DFT results

Calculations on ordered AlAs0.5Sb0.5 (#115) with TPSS yield an energy of formation of -0.3 eV per atom.
With MACE-MPA-0 (machine-learned potential), we obtain for CdMnTe2 (#123) (remark: not the ground state) an energy of formation of -0.2 eV per atom.
With DFT-LDA, we obtain for ordered InP0.4As0.6 (#160) an energy of formation of -0.2 eV per atom.
Calculations on YGa2AlN4 (#111) with DFT-LDA (remark: doubtful: it includes the strain energy of another functional's geometry) yield an energy of formation of -1.1 eV per atom.
Calculations on TiPd4Te6Se4 (#156) with rev-vdW-DF2 yield an energy of formation of -0.4 eV per atom.
Calculations on In3Ga2AlP6 (#156) with GGA-PBEsol yield an energy of formation of -0.3 eV per atom.
With r2SCAN+rVV10, we obtain for ordered ReSe1.5Te0.5 (#156) (remark: doubtful: it includes the strain energy of another functional's geometry) an energy of formation of 0.0 eV per atom.
With SevenNet-0 (machine-learned potential), we obtain for Zr10Al3P3 (#189) an energy of formation of -0.7 eV per atom.
With TPSS, we obtain for Sn2Si3C5 (R3m) (remark: doubtful: it includes the strain energy of another functional's geometry) an energy of formation of 0.2 eV per atom.
With MACE-MPA-0 (machine-learned potential), we obtain for SmPdGa3 (#119) an energy of formation of -0.7 eV per atom.
With LAK, we obtain for Sr2ZrSnO6 (#124) (remark: doubtful: it includes the strain energy of another functional's geometry) an energy of formation of -3.1 eV per atom.
Calculations on β-Sn3N4 (#176) with revPBE+D3(BJ) yield an energy of formation of 0.2 eV per atom.
With GGA-PBE, we obtain for Ag3Fe (Fm-3m) an energy of formation of 0.3 eV per atom.
Calculations on TiMoSe2Te2 (#6) with revTPSS (remark: doubtful: it includes the strain energy of another functional's geometry) yield an energy of formation of -0.6 eV per atom.
With PET-OMAD-S (machine-learned potential), we obtain for MgCd2S2Se (#156) an energy of formation of -0.8 eV per atom.
With r2SCAN+rVV10, we obtain for ordered Zn0.25Cd0.75O (#107) (remark: doubtful: it includes the strain energy of another functional's geometry) an energy of formation of -1.0 eV per atom.
Calculations on Pd5RuGe3 (#38) with BLYP (remark: doubtful: it includes the strain energy of another functional's geometry) yield an energy of formation of -0.2 eV per atom.
With GGA-PBE, we obtain for ordered Si0.1875Ge0.8125 (#156) an energy of formation of 0.0 eV per atom.
Calculations on AuAg7InGa (#6) with GGA-PBEsol yield an energy of formation of 0.0 eV per atom.
With GGA-PBEsol, we obtain for IrCoNiSi6 (Imm2) an energy of formation of -0.6 eV per atom.
With WC, we obtain for ZrCrN2 (P-6m2) (remark: not the ground state) an energy of formation of -1.3 eV per atom.
With PET-OMat-S (machine-learned potential), we obtain for Zr2TiMoSi8 (#3) an energy of formation of -0.5 eV per atom.
Calculations on AlB5N3P3 (#156) with r2SCAN+D3(BJ) yield an energy of formation of -0.3 eV per atom.
With PET-OMAD-S (machine-learned potential), we obtain for Cs2PtGe2 (P-3m1) an energy of formation of 0.0 eV per atom.
Calculations on WAl12 (#204) with MACE-MPA-0 (machine-learned potential) yield an energy of formation of -0.1 eV per atom.
Calculations on AgInSn2 (#12) with AM05 yield an energy of formation of 0.1 eV per atom.
Calculations on Pb2TiSnO6 (#123) with DFT-LDA (remark: doubtful: it includes the strain energy of another functional's geometry) yield an energy of formation of -2.1 eV per atom.
With SevenNet-0 (machine-learned potential), we obtain for ordered K0.5Na0.5PO3 (#146) an energy of formation of -1.9 eV per atom.
With GGA-PBE, we obtain for ordered LiIn0.5Al0.5Te2 (#82) (remark: doubtful: it includes the strain energy of another functional's geometry) an energy of formation of -0.7 eV per atom.
With LAK, we obtain for Ta2Nb3N5 (R-3m) an energy of formation of -1.0 eV per atom.
With r2SCAN+D3(BJ), we obtain for Pb7Si (#156) (remark: doubtful: it includes the strain energy of another functional's geometry) an energy of formation of 0.3 eV per atom.
Calculations on SrCa2Pd3O6 (#65) with GGA-PBE yield an energy of formation of -1.6 eV per atom.